Computed values

Mg₂VF₆ [P4₂/mnm, no. 136]
functional: r²SCAN+U
energy separation between the spin-up and spin-down valence band maxima: 4.96 eV
onset of opposite-spin states above the bottom of the conduction band: 0.29 eV

La₆PdCl₁₁ [C2/m, no. 12]
functional: r²SCAN+rVV10
energy separation between the spin-up and spin-down valence band maxima: 0.48 eV
onset of opposite-spin states above the bottom of the conduction band: 0.14 eV

KGdF4 [Pnma]
functional: r2SCAN meta-GGA
energy separation between the spin-up and spin-down valence band maxima: 0.07 eV
onset of opposite-spin states above the bottom of the conduction band: 1.76 eV

FePdTeO₆ [P4₂nm, no. 102]
functional: r²SCAN+U
energy separation between the spin-up and spin-down valence band maxima: 1.02 eV
onset of opposite-spin states above the bottom of the conduction band: 0.18 eV

Tl₂CuNiCl₆ [I4/mmm, no. 139]
functional: r²SCAN+U
energy separation between the spin-up and spin-down valence band maxima: 0.20 eV
onset of opposite-spin states above the bottom of the conduction band: 1.23 eV

CrSbS [P2₁3, no. 198]
functional: r2SCAN meta-GGA
energy separation between the spin-up and spin-down valence band maxima: 0.13 eV
onset of opposite-spin states above the bottom of the conduction band: 0.46 eV

Ca₂PaPuO₈ [Cmmm, no. 65]
functional: r2SCAN meta-GGA
energy separation between the spin-up and spin-down valence band maxima: 0.01 eV
onset of opposite-spin states above the bottom of the conduction band: 0.10 eV

RbBa₂PuO₆ [P2₁/c, no. 14]
functional: r²SCAN+U
energy separation between the spin-up and spin-down valence band maxima: 0.10 eV
onset of opposite-spin states above the bottom of the conduction band: 0.21 eV

MgNiCo₃O₈ [R3̄m, no. 166]
functional: r²SCAN+U
energy separation between the spin-up and spin-down valence band maxima: 0.48 eV
onset of opposite-spin states above the bottom of the conduction band: 0.10 eV

Sc₂AlCrS₆ [R3, no. 146]
functional: r2SCAN meta-GGA
energy separation between the spin-up and spin-down valence band maxima: 0.02 eV
onset of opposite-spin states above the bottom of the conduction band: 0.39 eV

C17H13ClCuN2O6 [P-1]
functional: r²SCAN+rVV10
energy separation between the spin-up and spin-down valence band maxima: 0.13 eV
onset of opposite-spin states above the bottom of the conduction band: 0.40 eV

Fe₃Cr₂Si₃O₁₂ [Cc, no. 9]
functional: r²SCAN+U
energy separation between the spin-up and spin-down valence band maxima: 0.22 eV
onset of opposite-spin states above the bottom of the conduction band: 0.15 eV

Rb2Cr2TiSe6 [C2/m]
functional: r²SCAN+rVV10
energy separation between the spin-up and spin-down valence band maxima: 0.07 eV
onset of opposite-spin states above the bottom of the conduction band: 0.04 eV

V₄OF₁₁ [P1, no. 1]
functional: r²SCAN+U
energy separation between the spin-up and spin-down valence band maxima: 2.94 eV
onset of opposite-spin states above the bottom of the conduction band: 1.15 eV

RbK₂UCl₆ [R3, no. 146]
functional: r²SCAN+U
energy separation between the spin-up and spin-down valence band maxima: 3.37 eV
onset of opposite-spin states above the bottom of the conduction band: 0.12 eV

KCe(CO3)2 [C2/c]
functional: r²SCAN+U
energy separation between the spin-up and spin-down valence band maxima: 2.12 eV
onset of opposite-spin states above the bottom of the conduction band: 0.75 eV

SrCrAsO₆ [P312, no. 149]
functional: r²SCAN+U
energy separation between the spin-up and spin-down valence band maxima: 0.91 eV
onset of opposite-spin states above the bottom of the conduction band: 1.08 eV

C₁₁H₁₂Cl₄CuN₂ [C2/c, no. 15]
functional: r²SCAN+rVV10
energy separation between the spin-up and spin-down valence band maxima: 0.08 eV
onset of opposite-spin states above the bottom of the conduction band: 1.19 eV

NaTi3F10 [Fdd2]
functional: r²SCAN+U
energy separation between the spin-up and spin-down valence band maxima: 4.30 eV
onset of opposite-spin states above the bottom of the conduction band: 0.67 eV

Rb₂TaNiS₄ [Fddd, no. 70]
functional: r²SCAN+rVV10
energy separation between the spin-up and spin-down valence band maxima: 0.38 eV
onset of opposite-spin states above the bottom of the conduction band: 1.37 eV

AcNiTcO6 [P312]
functional: r²SCAN+U
energy separation between the spin-up and spin-down valence band maxima: 0.50 eV
onset of opposite-spin states above the bottom of the conduction band: 0.14 eV

Mn₃Sn₃Te₂O₁₆ [Cm, no. 8]
functional: r²SCAN+U
energy separation between the spin-up and spin-down valence band maxima: 1.18 eV
onset of opposite-spin states above the bottom of the conduction band: 0.01 eV

K₂EuSi₄O₁₀F [P2₁/m, no. 11]
functional: r2SCAN meta-GGA
energy separation between the spin-up and spin-down valence band maxima: 0.91 eV
onset of opposite-spin states above the bottom of the conduction band: 3.72 eV

Li₃Eu₂NbN₄ [C2/c, no. 15]
functional: r2SCAN meta-GGA
energy separation between the spin-up and spin-down valence band maxima: 2.38 eV
onset of opposite-spin states above the bottom of the conduction band: 0.32 eV

Fr2UBr6 [Fm-3m]
functional: r²SCAN+U
energy separation between the spin-up and spin-down valence band maxima: 0.91 eV
onset of opposite-spin states above the bottom of the conduction band: 1.01 eV

V₂OF₅ [P1, no. 1]
functional: r²SCAN+U
energy separation between the spin-up and spin-down valence band maxima: 0.05 eV
onset of opposite-spin states above the bottom of the conduction band: 0.09 eV

TlCr₂V₃S₈ [Cm, no. 8]
functional: r2SCAN meta-GGA
energy separation between the spin-up and spin-down valence band maxima: 0.07 eV
onset of opposite-spin states above the bottom of the conduction band: 0.06 eV

HgPuV2O8 [C2/m]
functional: r²SCAN+U
energy separation between the spin-up and spin-down valence band maxima: 0.63 eV
onset of opposite-spin states above the bottom of the conduction band: 0.78 eV

Rb₄KPu₃O₁₂ [I4/m, no. 87]
functional: r²SCAN+U
energy separation between the spin-up and spin-down valence band maxima: 0.44 eV
onset of opposite-spin states above the bottom of the conduction band: 0.36 eV

Li₄ScPu₃Se₈ [R3̄m, no. 166]
functional: r2SCAN meta-GGA
energy separation between the spin-up and spin-down valence band maxima: 1.12 eV
onset of opposite-spin states above the bottom of the conduction band: 0.55 eV

K₂PuF₆ [Immm, no. 71]
functional: r²SCAN+U
energy separation between the spin-up and spin-down valence band maxima: 1.33 eV
onset of opposite-spin states above the bottom of the conduction band: 0.99 eV

Rb5GdO4 [Pmmn]
functional: r²SCAN+rVV10
energy separation between the spin-up and spin-down valence band maxima: 0.02 eV
onset of opposite-spin states above the bottom of the conduction band: 0.03 eV